Computed values

Compound; Space group; Case; Method; Remark; Result
OH-terminated α-quartz SiO2(0001) (geminal silanols, 9.7 OH/nm²); -; "etch step (*O)SiCl3 + HCl(g) + H2O(g) → *OH + H2O(g) + SiCl4(g) (HCl breaking the last Si-O back bond, with H2O as the proton's relay; once the site has reacted with 1 HCl), 1.44 nm² cell"; r2SCAN+rVV10; -; "change in zero-point energy from the separated reactants to the transition state 0.04 eV; zero-point energy correction to the reaction energy from separated reactants to separated products 0.11 eV"
reaction Ti(CH3)2Cp2* → Ti(CH2)(CH3)Cp2* + H* on Si-terminated C54-TiSi2(111); -; -; rev-vdW-DF2; this method puts whole depositions too far uphill; reaction energy with each species adsorbed separately -0.54 eV
H-covered Si(001)-2×1 with rebonded SB steps; -; "reaction BCl3(g) + H* → BCl2* + HCl(g) (exchange with a surface group; the two bonds swap partners) at a surface Si atom that is rebonded to a step, 4.73 nm² cell"; transition-state theory on rev-vdW-DF2//r2SCAN+rVV10; not checked against measurements; "lg(r/s⁻¹) per free surface site, gas → TS, 1 Torr, 400 °C -5.6; lg(r/s⁻¹) per free surface site, gas → TS, 1 Torr, 600 °C -3.7; lg(r/s⁻¹) per free surface site, gas → TS, 1 Torr, 800 °C -2.5; lg(r/s⁻¹) per free surface site, gas → TS, 1 Torr, 1000 °C -1.6; log10(k/s⁻¹) from the adsorbed state at 400 °C 3.1; log10(k/s⁻¹) from the adsorbed state at 600 °C 5.2"
PtSi; Pnma; free-standing 0.45 nm diameter [100] nanowire, 6 atoms per repeat, as Pt3Si3; PBEsol on rescaled r2SCAN geometries; "this method missed its lab check on elements' work functions; partly reconstructed from the ideal cut; counted from a Fermi level inside its gap"; Φ 4.61 eV
gas-phase reaction GeCl → Ge + Cl; -; -; a collision-limit estimate on ωB97M(2)//PBE0-D3(BJ); not checked against measurements; "upper-bound log10 k(p→∞) at 200 °C, with k in s⁻¹ -28.2; upper-bound log10 k(p→∞) at 300 °C, with k in s⁻¹ -20.7; upper-bound log10 k(p→∞) at 400 °C, with k in s⁻¹ -15.5"
pseudomorphic Pb on clean TaC(100); -; -; r2SCAN+rVV10; this method missed its lab check on wetting; "per-atom energy of deposited monolayer 1 relative to the unstrained bulk metal (negative if the film wets the substrate) -0.03 eV; differential formation energy per atom of monolayer 2 (reference: unstrained bulk metal) 0.09 eV; differential formation energy per atom of monolayer 3 (reference: unstrained bulk metal) 0.11 eV; energy per unit area to cover the bare substrate with one monolayer taken from the bulk metal -0.05 J/m2; first-layer binding energy per atom with respect to isolated gas-phase atoms (positive if bound) 3.13 eV"
2H polytype of WSe2 (P63/mmc) with phosphorus replacing 6.25% of the selenium (2.0×10²¹ dopant atoms per cm³); -; bulk layered crystal, periodic array of neutral dopants, at the undoped r2SCAN+rVV10 lattice, no spin-orbit coupling; TASK on r2SCAN+rVV10 geometries; not checked against measurements; "energy of the conduction valley at 0.25 of the way from K to H relative to the band edge (undoped host) 0.096 eV; change on doping in the energy of the conduction valley at 0.25 of the way from K to H relative to the band edge -0.059 eV; depth of the valence valley at K below the valence band edge (undoped host) 0.222 eV; change on doping in the depth of the valence valley at K below the valence band edge 0.303 eV"
otherwise H-covered Si(001)-2×1; -; "reaction Ga(CH3)3(g) → Ga(CH3)2* + CH3* (dissociative adsorption; Ga(CH3)2 goes to the Ge atom and CH3 to the Si atom) at the two atoms of one dimer (bare Si and bare Ge), 2.36 nm² cell"; HSE06-D3(BJ)//r2SCAN+rVV10 with a ωB97M-V cluster correction; not checked against measurements; "reactant adsorption energy (negative if bound) -0.72 eV; E_rxn (product vs. separated reactants) -2.84 eV"